the aqueous cleavage of the Si-O bond of Si(OSiH3)2(CH3)-OSiH3 (a cluster model of a low-k organosilicate) by water (helped by F⁻), 3 further explicit waters, etchant at 1 mol/L, associative path by ωB97M-V/SMD//B3LYP-D4 (remark: this method missed its lab check; the change with temperature is unreliable) => Gibbs free energy barrier at 80 °C (largest rise from the reactants or any preceding minimum) 114.9 kJ/mol, log10 of the reaction rate per bond in 1/s from the Eyring equation at 80 °C with 1 M etchant -4.1
amorphous Si₃N₄ with surface densities of 4.3 NH₂ and 4.3 NH per nm², reaction N-H* + HfI4 → N-HfI3* + HI at a full inhibitor layer of butanal (bound by butanal → C4H8O*; 0.9 per nm²), 1.16 nm² of surface per supercell by rev-vdW-DF2//r²SCAN+rVV10 (remark: not checked against measurements; its edge-sharing tetrahedra may be unusually reactive; one patch of a glass that a learned potential made; other bonds change too; the slab has a lower form) => reaction energy from the separated reactants to the adsorbed products -1.64 eV, reaction energy from the separated reactants to the separated products -0.77 eV
alpha-Al₂O₃ (R-3c), carbon-vacancy pair (C_{Al}–Va_{Al}), charge 0, spin 1, about C1 symmetry, nucleus: O with 4 Al at 1.86 to 2.04 Å, 6.26 Å from the atom with the most spin by DD-PBE0 on HSE06 geometries (remark: the ground state is unsure) => ¹⁷O isotropic hyperfine coupling constant -14.9 MHz, anisotropic ¹⁷O hyperfine coupling constant b (A∥ = a + 2b) -10.2 MHz, electric quadrupole interaction constant eQV_zz/h of O-17 3.07 MHz, site spin magnetisation (Voronoi-cell integration) 0.114 electrons
non-crystalline In–Ga–Zn oxide with [In]:[Ga]:[Zn] = 1:2:1, O atom (of a hydroxyl; neighbours Ga at 1.87 Å (which has 4 O), Zn at 1.98 Å (4 O); H at 0.987 Å; 0.99 Å from the defect) at interstitial H (charge +1; as a hydroxyl; nearest metals Zn at 2.4 Å, Ga at 2.4 Å, In at 2.4 Å, Ga at 2.8 Å and In at 2.8 Å) by r²SCAN with half a core hole (remark: such values missed their lab check; a learned potential made the glass) => O K-edge absorption onset shift relative to the same atom without the defect 1.95 eV, shift in the center of gravity of the O K-edge absorption relative to the same atom without the defect 1.42 eV